- gas-phase reaction SiF3(OEt) → SiF2(OEt) + F: ωB97M-V//PBE0-D3(BJ) bond strength as the dissociation enthalpy at T = 298 K 684.6 kJ/mol, reaction Gibbs free energy at 298 K and 1 bar 639 kJ/mol, reaction Gibbs free energy at 500 K and 1 bar 607 kJ/mol, reaction Gibbs free energy at 700 K and 1 bar 576 kJ/mol
- interstitial H near the interface of amorphous HfO2 on monolayer MoS2, 0.3 Å into the monolayer MoS2 from interface 1, bonded to 1 O at charge +1, bonded to 1 Hf at charge -1, Fermi level at the VBM of monolayer MoS2, against H2 molecules: r2SCAN+rVV10 (remark: one site in one model; not checked against measurements) E$_{form}$(q = +1) -2.14 eV, E$_{form}$(q = 0) 1.46 eV
- isolated slab with 5 metal-atom layers built from bulk P42/nmc HfO$_2$ in the (101) orientation, orientation given for a 3.6 × 3.6 × 5.2 Å bulk cell, each surface carrying 1 adsorbed HCl per 45 Å²: PBEsol on r2SCAN+rVV10 geometries (remark: not checked against measurements) specific surface energy (mean of both faces, relative to the crystal and free HCl at 0 K) 0.54 J/m^2, ΔE vs. bulk m-phase (P21/c) and free HCl at 0 K 285.1 meV per cation, bulk energy difference ΔE, parent phase minus monoclinic (P21/c) phase 134.8 meV per cation, E$_{ads}$ per HCl on the clean slab (negative if exothermic) -1.962 eV
- bare Mo(110) surface, C atom (in C5H5Ru; bonded to H, 2 C and Ru; one of 5 alike) of the adsorbed product of the step RuCp2 → Ru(C5H5)* + C5H5*, areal coverage of 0.89 per square nanometer: RPBE ΔSCF on r2SCAN+rVV10 geometries (remark: its lab check passed, but had no case like this; the product may have lower forms) C 1s XPS peak position on a Fermi-referenced binding-energy scale calibrated with one measured line 284.44 eV
- an O vacancy near the interface of amorphous Al2O3 on amorphous InGaZn4O7, 3.7 Å into the amorphous InGaZn4O7 from interface 1, at a site bonded to 1 In + 3 Zn: HSE06 (remark: one site in one model; a metastable level; the glass itself may hold the carrier; this method missed its lab check) (+1/0) charge transition level above the VBM of amorphous InGaZn$_4$O$_7$ 1.61 eV, (+1/0) charge transition level below the CBM of amorphous InGaZn$_4$O$_7$ 0.86 eV, (+1/0) charge transition level above the VBM of amorphous Al$_2$O$_3$ 1.36 eV, (+1/0) charge transition level below the CBM of amorphous Al$_2$O$_3$ 4.08 eV
- the reaction Al(CH3CH(CH2)CH3)2I* → Al(CH3CH(CH2)CH3)2* + I* on Al-terminated Al3Ti(110): optB88-vdW//rev-vdW-DF2 (remark: this method puts whole depositions too far uphill) reaction energy relative to isolated adsorbed species, without coadsorbate interactions -0.18 eV
- Si-H bond oxidation by HO$_2$⁻ in water (Si cluster model Si(SiH$_3$)$_2$(OH)-H), microsolvated by 3 additional H2O, c(etchant) = 1 mol/L, oxidation in multiple steps: PBE0-D3(BJ)/SMD//B3LYP-D4 (remark: this method missed its lab check) Gibbs free energy of the reactant complex relative to the separated reactants at 25 °C -17.2 kJ/mol, first transition-state free energy referenced to the reactants at infinite separation (silicon–oxygen bond formation, 25 °C) 20.1 kJ/mol, Gibbs free energy of the intermediate (adduct) relative to the separated reactants at 25 °C 7.8 kJ/mol, ΔG‡ of TS2 for H transfer with O–H formation, Si–H cleavage and O–O cleavage at 25 °C, measured from the separated reactants 35.9 kJ/mol, ΔG of the product complex vs. separated reactants (25 °C) -442.7 kJ/mol
- amorphous Ga2O3, Ga atom (bonded to 4 O; 3.07 Å from the defect) at an O vacancy (charge 0; the missing O was bonded to 3 Ga; nearest metals Ga at 1.7 Å, Ga at 1.9 Å, Ga at 3.1 Å, Ga at 3.2 Å and Ga at 3.7 Å): r2SCAN (remark: not checked against measurements; a learned potential made the glass; includes a lasting rearrangement of the glass; with the core hole its sign may differ) initial-state Ga 1s core-level shift (CLS) from the mean Ga binding energy in the defect-free film 0.28 eV, initial-state contribution to the Ga 1s binding energy shift, referenced to the same atom with no defect present 0.34 eV